Computed values

ZnS (F-43m), Mo migration by the interstitial mechanism, zinc-blende, charge +3, unpaired electrons: 3 | HSE06 | barrier to long-range migration in three dimensions: 1.41 eV
FeGe$_{2}$ (iron digermanide) (Fm-3m), (110) face, top layer a half layer of FeGe$_{2}$, then FeGe$_{2}$ | r²SCAN | work function Φ: 4.67 eV
AuF$_{6}$Ru (R-3), (11-20) face, top layer F, then F, from the bulk band edges | HSE06 | E$_{vac}$ − E$_{VBM}$: 7.70 eV
Zn$_{x}$Ge$_{1-x}$Te (x = 0.943) (F-43m), random alloy | r²SCAN+rVV10 | formation enthalpy: -0.47 eV atom⁻¹
orthorhombic BaF2 (Pnma), S on F's site, site 4c at 0.47 0.25 0.83 | r²SCAN with HSE06 band edges (remark: further charges may be stable) | N$_{unpaired}$ (q = +3): 0.00 | N$_{unpaired}$ (q = +2): 1 | N$_{unpaired}$ (q = +1): 0.00 | N$_{unpaired}$ (q = 0): 1 | N$_{unpaired}$ (q = -1): 0.00
As$_{4}$Ga$_{2}$MgSi (I-42m), C substituting for As, under the most favorable growth conditions for the defect | r²SCAN with HSE06 band edges (remark: further charges may be stable) | E$_{form}$ at the VBM (q = +1): 4.07 eV | E$_{form}$ at the VBM (q = 0): 3.16 eV | E$_{form}$ at the VBM (q = -1): 3.25 eV
GaMnSe$_{3}$ (Pnma), (001) face, top layer Se, then Se and Mn | r²SCAN | isotropic surface stress f (tensile positive): 0.7 N/m
BiCu$_{2}$O$_{4}$ (I4$_{1}$/a), (211) face, top layer O, then BiO, from the bulk band edges | r²SCAN | EA: 5.19 eV
CsCl-type iron monosilicide, (100) face, top layer a half layer of Si, then Fe | r²SCAN | work function Φ: 4.60 eV
N$_{4}$WZn$_{3}$ (Pmn2$_{1}$), (001) face, top layer 3 N, then Zn$_{3}$W and, on the other side, top layer N, then Zn$_{3}$W | r²SCAN | avg. surface energy γ$_{s}$: 1.48 J/m2 | E − E$_{VBM}$ of occupied surface states: 0.73 eV | unoccupied surface-state depth (E$_{c}$ − E$_{ss}$): 0.79 eV | mean direction-averaged surface stress (tensile positive): -1.8 N/m
CsCl-type MnRh, (110) face, top layer MnRh, then MnRh | r²SCAN | surface energy σ: 1.95 J/m2
Cr2GeS4 (Fd-3m), (100) surface, ending in half a plane of Ge over 2 S | r²SCAN | avg. surface energy γ$_{s}$: 0.46 J/m2 | mean direction-averaged surface stress (tensile positive): 1.9 N/m
ZnGe$_{x}$Si$_{1-x}$As$_{2}$ (x = 0.25) (I-42d), random alloy | HSE06 | theoretical E$_{gap}$: 1.76 eV
Co$_{13}$Ir$_{2}$ (P-1), (11-2) face, top layer Co$_{13}$Ir$_{2}$, then Co$_{13}$Ir$_{2}$ | r²SCAN | perpendicular relaxation of the outermost cobalt atoms away from the slab's central plane: -0.07 angstrom | perpendicular relaxation of the outermost iridium atoms away from the slab's central plane: -0.02 angstrom
Ba4Mn3ScO12 (R-3m), (10-11) surface, ending in half a plane of Sc over Ba | r²SCAN | surface energy σ: 1.09 J/m2
S$_{3}$SbY (P2$_{1}$/m), Zr substituting for Y | r²SCAN+rVV10 with HSE06 band edges | E(+/0) - E$_{VBM}$: 1.36 eV | E$_{CBM}$ - E(+/0): 0.02 eV
stannite-type CdCu$_{2}$SnTe$_{4}$, Ho substituting for Cd | HSE06 (remark: 4f levels left out) | E(+/0) - E$_{VBM}$: 0.69 eV | E$_{CBM}$ - E(+/0): 0.02 eV
Al$_{2}$Se$_{4}$Te (I4/m), (100) face, top layer 2 Se, then Al$_{2}$Te, from the bulk band edges | HSE06 | EA: 4.31 eV
AgCu$_{2}$SbTe$_{4}$ (I-42m), (001) face, top layer a half layer of Cu, then 2 Te | r²SCAN+rVV10 | isotropic surface stress f (tensile positive): 0.1 N/m
CoIr$_{3}$ (I4/mmm), (112) face, top layer CoIr$_{3}$, then CoIr$_{3}$ | r²SCAN | work function Φ: 5.26 eV
La2W2O9 (P-1), Cl on O's site, site 2i at 0.23 0.82 0.09 | HSE06 (remark: further charges may be stable) | E(+/0) - E$_{VBM}$: 3.77 eV | E$_{CBM}$ - E(+/0): 0.72 eV
Ge$_{3}$Ni$_{2}$Y$_{3}$ (Cmcm), (100) face, top layer Ge3Ni2Y3, then Ge3Ni2Y3 | r²SCAN | perpendicular relaxation of the outermost yttrium atoms away from the slab's central plane: -0.04 angstrom | perpendicular relaxation of the outermost nickel atoms away from the slab's central plane: -0.18 angstrom
C$_{19}$H$_{13}$BrO$_{3}$S (P-1), O-site vacancy, Wyckoff position 2i (0.23, 0.6, 0.38), chemical potentials set by the decomposition products | r²SCAN+rVV10 with HSE06 band edges (remark: Its formation energy is below zero at every Fermi level, so either the crystal takes up this defect in bulk, or a competing phase that would limit it isn't listed) | E$_{form}$ at the VBM (q = 0): -0.20 eV
H$_{6}$LiN$_{3}$Na$_{2}$ (P4$_{2}$/m), H interstitial | HSE06 | E(+/-) - E$_{VBM}$: 3.30 eV | E$_{CBM}$ - E(+/-): 0.69 eV
4H-silicon carbide, Mg substituting for Si adjacent to Mg substituting for Si | HSE06 (remark: Mg_Si–Mg_Si can rearrange into a lower defect) | E(+/0) - E$_{VBM}$: 0.26 eV | E$_{CBM}$ - E(+/0): 2.88 eV | E(0/-) - E$_{VBM}$: 0.65 eV | E$_{CBM}$ - E(0/-): 2.49 eV | E(-/2-) - E$_{VBM}$: 1.06 eV | E$_{CBM}$ - E(-/2-): 2.08 eV
N$_{4}$SiSnZn$_{2}$ (Pmn2$_{1}$), Al substituting for Sn, in equilibrium with the host's decomposition products | r²SCAN with HSE06 band edges (remark: further charges may be stable) | E$_{form}$ at the VBM (q = -1): 2.13 eV
CN$_{2}$OSr$_{2}$ (R-3m), O-on-N antisite defect, under the most favorable growth conditions for the defect | r²SCAN with HSE06 band edges | E$_{form}$ at the VBM (q = +1): -0.90 eV | E$_{form}$ at the VBM (q = 0): 2.42 eV | E$_{form}$ at the VBM (q = -1): 5.10 eV | E$_{form}$ at the VBM (q = -2): 9.87 eV | E$_{form}$ at the VBM (q = -3): 15.03 eV
BiO$_{3}$Y (Pnma), O interstitial, under the most favorable growth conditions for the defect | r²SCAN with HSE06 band edges (remark: further charges may be stable) | E$_{form}$ at the VBM (q = 0): 2.00 eV | E$_{form}$ at the VBM (q = -2): 3.71 eV
InSiP3 (Pnma), P vacancy, site 8d at 0.1 0.07 0.59, in the growth that favours it most | r²SCAN with HSE06 band edges | E$_{form}$ at the VBM (q = -1): 2.30 eV
rutile germanium dioxide (P4$_{2}$/mnm), As substituting for Ge adjacent to As substituting for Ge | r²SCAN | binding energy E$_{b}$ (As$_{\mathrm{Ge}}^{+}$ + As$_{\mathrm{Ge}}^{+}$ ⇌ (As$_{\mathrm{Ge}}$–As$_{\mathrm{Ge}}$)$^{2+}$, positive if bound): -0.33 eV | binding energy E$_{b}$ (As$_{\mathrm{Ge}}^{-}$ + As$_{\mathrm{Ge}}^{+}$ ⇌ (As$_{\mathrm{Ge}}$–As$_{\mathrm{Ge}}$)$^{0}$, positive if bound): 0.65 eV
F$_{10}$RbSc$_{3}$ (Pmma), (001) face, top layer a half layer of Sc, then Rb, from the bulk band edges | HSE06 | E$_{vac}$ − E$_{VBM}$: 10.00 eV
C$_{5}$V$_{6}$ (P3$_{1}$12), dilute Bi solute | r²SCAN (remark: it replaces V; with a chemical potential of -1.21 eV for the replaced atom) | E$_{sol}$ relative to the pure solute element: 7.48 eV